{"formula": "Ag3PSe4 (100) surface", "sg": "Pmn21, no. 31", "case": "11.8 Å thick film", "xc": "r²SCAN", "surface energy σ [J/m^2]": 0.27}
{"formula": "Sc4TiN5 (110) surface", "sg": "I4/mmm, no. 139", "case": "6.6 Å thick film", "xc": "optB88-vdW", "remark": "doubtful: it includes the strain energy of another functional's geometry", "surface energy σ [J/m^2]": 1.50}
{"formula": "LaH2Cl", "sg": "R-3m, no. 166", "case": "2D sheet, 1L", "xc": "r²SCAN+D3(BJ)", "formation energy from the elements [eV atom⁻¹]": -1.43}
{"formula": "NaAuC2", "sg": "P4/mmm, no. 123", "xc": "HSE", "bulk modulus [GPa]": 47}
{"formula": "ordered Cd0.5Hg0.25Zn0.25Te", "sg": "Pm, no. 6", "case": "neutral vacancy on the tellurium sublattice (V_Te) (next to 3 Cd and 1 Zn), calculated in a cell of 32 atoms", "xc": "LDA", "calculated widest DOS gap near the Fermi level EF [eV]": 0.749, "calculated gap between the highest occupied and lowest unoccupied levels [eV]": 0.749}
{"formula": "PbAt2", "sg": "R-3m, no. 166", "xc": "r²SCAN+rVV10", "atomic volume [Å3/atom]": 44.9}
{"formula": "Sc4CNO2 (100) surface", "sg": "I4/mmm, no. 139", "case": "11.2 Å thick film", "xc": "HSE", "calculated band-gap energy [eV]": 0.00}
{"formula": "ScTe (scandium monotelluride)", "sg": "P63/mmc, no. 194", "xc": "r²SCAN", "density of states within about 0.4 eV of the Fermi energy [states/eV per atom]": 0.658}
{"formula": "Ba2Nb5O9", "sg": "P4/mmm, no. 123", "case": "substitutional scandium on the barium site (Sc_Ba), 1 in every 4 substituted", "xc": "MACE-MPA-0 (machine-learned potential)", "ΔE_sub [eV]": 1.87}
{"formula": "CaIr2B2", "case": "(010)-oriented film, approximately 9 Å thick", "xc": "GGA-PBEsol", "cell length a [angstrom]": 5.912, "lattice parameter b [angstrom]": 6.090, "average nearest-neighbor distance [angstrom]": 2.197, "out-of-plane distance between the outermost atoms [angstrom]": 7.695}
{"formula": "La7Pt28Al19Sn2", "sg": "P1, no. 1", "case": "two dopants in close proximity", "xc": "optB88-vdW", "density of states within about 0.4 eV of the Fermi energy [states/eV per atom]": 0.311}
{"formula": "Y5ErO9", "sg": "P31m", "case": "middle pair", "xc": "PBEsol+SOC", "remark": "doubtful", "total spin moment per cell [μ_B]": 5.726, "largest local spin magnetic moment μ_spin [μ_B]": 2.739, "largest single-atom μ_orb (magnitude) [μ_B]": 4.400, "pair interaction energy E_int (negative values indicate attraction) [eV]": -0.083}
{"formula": "TaNi3", "case": "(0001)-oriented film, approx. thickness 13 Å, Co instead of the outermost Ni", "xc": "GGA-PBEsol", "WF [eV]": 5.21}
{"formula": "LaIrAl6", "sg": "P4/mmm, no. 123", "case": "substitutional germanium on the aluminum site (Ge_Al) (9-fold site), 1 in every 24 substituted", "xc": "r²SCAN", "cell length a [angstrom]": 4.292, "unit cell dimension c [angstrom]": 8.409, "mean distance between the dopant and its 9 nearest neighbours [angstrom]": 2.830, "ΔV/V (per-atom volumes) [%]": -0.111}
{"formula": "Nb3B4", "sg": "C2/m, no. 12", "case": "substitutional cadmium on the niobium site (Cd_Nb) (7-fold site), 1 in every 15 substituted", "xc": "r²SCAN+SOC", "remark": "doubtful: it includes the strain energy of another functional's geometry", "ΔE_sub [eV]": 3.92}
{"formula": "SrZn2Sb2O8", "sg": "P-3, no. 147", "xc": "r²SCAN", "atomic volume [Å3/atom]": 17.2}
{"formula": "YNiCuZn (11-20) surface", "sg": "R3m, no. 160", "case": "4.1 Å thick film", "xc": "rMS-RPBEl", "WF [eV]": 3.80}
{"formula": "AgCu7", "sg": "Fmmm, no. 69", "case": "substitutional lithium on the silver site (Li_Ag), 1 in every 4 substituted", "xc": "PET-OMAD-S (machine-learned potential)", "ΔE_sub [eV]": -0.42}
{"formula": "Ba2AuGa3Al4", "sg": "P-4m2", "case": "neutral Al-on-Ga antisite (4-fold site), 30-atom cell, from the pure elements", "xc": "HSE", "remark": "doubtful: it includes the strain energy of another functional's geometry", "formation enthalpy [eV]": 0.19}
{"formula": "SiSbSe3", "sg": "R-3, no. 148", "xc": "HSE06+D3", "calculated direct gap Eg,dir [eV]": 1.143}
{"formula": "In2AlAs3", "sg": "P63mc, no. 186", "case": "substitutional zinc on the indium site (Zn_In) (site 1 of 2), 1 in every 16 substituted", "xc": "SevenNet-0 (machine-learned potential)", "ΔE_sub [eV]": -0.15}
{"formula": "Ga2B3N3As2", "sg": "Cm, no. 8", "xc": "r²SCAN", "cell length a [angstrom]": 10.60, "lattice parameter b [angstrom]": 3.037, "unit cell dimension c [angstrom]": 7.753, "β angle of the conventional unit cell [deg]": 119.8}
{"formula": "TiPtSe3Te", "sg": "Cm, no. 8", "xc": "r²SCAN+D3(BJ)", "remark": "doubtful: the average over energy may be far from the value at the Fermi level itself, and can even change the other way", "density of states within about 0.4 eV of the Fermi energy [states/eV per atom]": 0.235}
{"formula": "VPd6CuAu", "sg": "Cm, no. 8", "xc": "SevenNet-l3i5 (machine-learned potential)", "bulk modulus [GPa]": 162}
{"formula": "BaPd3Ge", "sg": "Imma, no. 74", "case": "substitutional arsenic on the germanium site (As_Ge), 1 in every 6 substituted", "xc": "TM", "density of states within about 0.4 eV of the Fermi energy [states/eV per atom]": 0.420}
{"formula": "CaFeSn3", "sg": "I4mm", "case": "(100) surface, 4.7 Å film", "xc": "SCAN+rVV10", "magnetic moment [μB per atom]": 0.54}
{"formula": "KInS", "sg": "Cmcm", "case": "(001) surface, 9.0 Å film", "xc": "HISS", "electron affinity (EA) [eV]": 2.51}
{"formula": "Ir4Cu3O12", "sg": "Im-3, no. 204", "case": "neutral copper-on-iridium antisite defect (Cu_Ir), calculated in a cell of 38 atoms", "xc": "r²SCAN+rVV10", "density of states within about 0.4 eV of the Fermi energy [states/eV per atom]": 0.649}
{"formula": "MgAg5Ga6", "sg": "C2/m, no. 12", "case": "neutral magnesium-on-silver antisite defect (Mg_Ag) (next to 6 Ag and 6 Ga), 36-atom supercell, referenced to the pure elements", "xc": "LDA", "remark": "doubtful: it includes the strain energy of another functional's geometry", "formation enthalpy [eV]": -0.35}
{"formula": "AgAl3 (110) surface", "sg": "P4/nmm, no. 129", "case": "8.1 Å thick film", "xc": "mBEEF", "WF [eV]": 4.62}
{"formula": "YScIn2N4", "sg": "Cmmm, no. 65", "case": "neutral scandium-on-yttrium antisite defect (Sc_Y), calculated in a cell of 32 atoms", "xc": "r²SCAN", "avg. 1NN radial relaxation around the defect (+ outward, − inward) [angstrom]": -0.076, "largest displacement of a host atom [angstrom]": 0.076}
{"formula": "In (indium)", "sg": "P4132, no. 213", "case": "(001) surface plane, 6.0 Å thick film", "xc": "HSE", "remark": "doubtful", "density of states within about 0.2 eV of the Fermi energy [states/eV per atom]": 0.367}